Relaxed structures from a DFT study of C on B's site next to Mg on B's site in BN (P63/mmc); at the measured lattice

They can include metastable forms, forms that only their symmetry keeps from distorting, and reference structures, such as a clean host or a free molecule. Many lattices were held, and may come from another functional. Learned potentials proposed many of the starting structures, and made any amorphous part.

A supercell with the defect (82 B, 1 C, 1 Mg and 84 N atoms, charge +1, net moment 1 μB), relaxed in HSE06:
168
Lattice="-8.764 6.5056 -6.661 -8.764 6.5056 6.661 8.764 6.5056 -6.661" pbc="T T T"
N 0.009 11.556 -11.661
B -1.238 12.279 -11.645
N -1.227 13.724 -11.629
B 1.244 9.394 -8.368
B 3.757 9.392 -8.401
N 0 10.121 -8.351
N 2.503 10.121 -8.412
B -0.009 11.564 -8.363
B -6.257 9.396 -8.314
B -3.756 9.396 -8.317
B -1.256 9.397 -8.329
N -5.006 10.12 -8.31
N -2.503 10.12 -8.319
B -5.006 11.565 -8.311
B -2.506 11.565 -8.319
N -6.258 12.288 -8.313
N -3.755 12.288 -8.312
N -1.252 12.289 -8.333
B -6.257 13.734 -8.32
B -3.755 13.734 -8.315
B -1.253 13.735 -8.33
N -5.006 14.457 -8.32
N -2.502 14.457 -8.319
B -5.006 15.903 -8.325
N -6.258 16.625 -8.33
N -6.252 5.072 -5.011
N -3.751 5.082 -5.014
N -1.248 5.09 -5.005
N 1.259 5.101 -4.975
N 3.771 5.074 -4.961
N 6.272 5.056 -4.975
B -7.506 5.785 -5.008
B -5.001 5.799 -5.023
B -2.498 5.808 -5.016
B 0.005 5.814 -4.994
B 2.522 5.809 -4.969
B 5.023 5.789 -4.967
N -7.5 7.233 -4.998
N -4.999 7.244 -5.008
N 5.029 7.24 -4.966
N -2.496 7.252 -5.012
N 0.009 7.257 -4.993
N 2.529 7.261 -4.973
B -8.747 7.953 -4.977
B -6.25 7.961 -5.006
B -3.748 7.971 -5.013
B -1.244 7.976 -4.997
B 1.266 7.968 -4.971
B 3.786 7.984 -4.968
N -8.742 9.407 -4.961
N -6.248 9.408 -4.995
N -3.749 9.415 -5.004
N -1.247 9.421 -4.981
N 3.806 9.447 -4.982
B -7.492 10.128 -4.974
B -4.999 10.135 -5.001
B -2.501 10.142 -4.992
N -7.501 11.575 -4.964
N -5.006 11.58 -4.997
N -2.514 11.587 -4.987
B -6.249 12.303 -4.988
B -3.76 12.309 -4.997
B -1.276 12.319 -4.961
N -8.745 13.74 -4.985
N -6.251 13.747 -4.998
N -3.757 13.755 -5.002
N -1.264 13.764 -4.966
B -9.999 14.435 -4.994
B -7.493 14.471 -5
B -5.002 14.475 -5.009
B -2.51 14.484 -4.993
N -10.015 15.879 -4.99
N -7.503 15.909 -5.011
N -5.004 15.92 -5.016
B -8.76 16.616 -5.002
B -6.253 16.638 -5.018
B 6.292 7.932 -4.949
N 1.261 9.413 -4.939
B -9.987 10.112 -4.944
B 0 10.143 -4.949
B 2.52 10.128 -4.937
N -9.997 11.593 -4.931
N -0.034 11.592 -4.93
B -8.728 12.311 -4.949
N -3.753 3.615 -1.755
B -6.285 5.048 -1.784
B -3.729 5.048 -1.791
N -2.5 5.785 -1.763
B -2.495 7.235 -1.75
B -5.007 7.262 -1.792
N -3.754 7.956 -1.755
B -2.494 2.887 -1.711
B 0.006 2.89 -1.665
N -1.249 3.616 -1.69
N 1.254 3.615 -1.653
B -1.24 5.058 -1.719
B 1.257 5.059 -1.662
N -7.513 5.785 -1.744
N -5.007 5.786 -1.694
N 0.002 5.783 -1.681
B -7.518 7.235 -1.73
B 0.005 7.23 -1.685
N -8.762 7.953 -1.684
N -6.259 7.956 -1.746
N -1.251 7.953 -1.7
N 1.253 7.952 -1.666
B -11.268 9.397 -1.658
B -8.763 9.401 -1.667
B -6.26 9.411 -1.7
B -3.753 9.411 -1.708
B -1.249 9.402 -1.681
B 1.254 9.398 -1.667
N -12.518 10.12 -1.666
N -10.014 10.121 -1.659
N -7.51 10.124 -1.67
N -5.006 10.125 -1.688
N -2.503 10.124 -1.679
N 0.001 10.121 -1.664
B -15.021 11.567 -1.664
B -12.521 11.566 -1.664
B -10.016 11.567 -1.655
B -7.511 11.571 -1.659
B -5.006 11.573 -1.668
B -2.501 11.572 -1.663
B 0.003 11.568 -1.658
N -13.771 12.288 -1.655
N -11.267 12.288 -1.666
N -8.763 12.29 -1.658
N -6.259 12.293 -1.662
N -3.754 12.293 -1.663
N -1.25 12.291 -1.653
B -13.771 13.732 -1.665
B -11.269 13.734 -1.661
B -8.766 13.735 -1.663
B -6.26 13.737 -1.676
B -3.753 13.737 -1.677
B -1.247 13.735 -1.659
N -15.022 14.457 -1.656
N -12.519 14.456 -1.663
N -10.016 14.458 -1.666
N -7.512 14.459 -1.679
N -5.007 14.461 -1.693
N -2.501 14.459 -1.675
Mg -5.011 5.837 0.446
N -3.532 5.046 1.464
B -3.659 3.621 1.644
N -6.394 5.042 1.602
C -2.438 5.742 1.621
N -2.481 7.142 1.645
B -12.518 10.141 1.644
N -2.45 2.871 1.726
N -5.047 7.331 1.689
B -3.776 7.928 1.719
B -8.782 7.991 1.726
N -11.269 9.424 1.657
N -8.77 9.436 1.699
N -6.272 9.45 1.744
N -3.738 9.388 1.731
B -4.998 10.13 1.727
B -2.496 10.114 1.695
B -10.019 10.152 1.667
B -7.519 10.166 1.711
B -7.568 5.831 1.752
N -7.538 7.272 1.773
B -6.28 8.009 1.763
N -7.51 5.783 5.001
B -7.508 7.229 5.004
N -8.762 7.953 5.009
